Computed values

amorphous HfO2 surface with an OH density of 6.7 nm⁻², reaction Hf(NEtMe)4 → HfC12H32N4(H)* (in which the surface's O-H bond parts, with what it took from the surface in brackets; Hf(NEtMe)4 = tetrakis(ethylmethylamido)hafnium) at a full inhibitor layer of aniline (bound by aniline + OH* → C6H6N* + H2O; 4.2 per nm²), less one molecule per cell,, cell footprint 1.19 nm², gas pressure set to 10 Pa by transition-state theory on HSE06-D3(BJ)//r2SCAN+rVV10 (remark: not checked against measurements; crowded by its periodic images; one patch of a glass that a learned potential made; the product can fall back, so it assumes a further step that takes 1 s; with estimated vibrations) → log10 of the net rate per site in s⁻¹ at 150 °C, ignoring competing reactions -6.0, log10 of the net rate per site in s⁻¹ at 250 °C, ignoring competing reactions -8.4, log10 of the net rate per site in s⁻¹ at 350 °C, ignoring competing reactions -10.0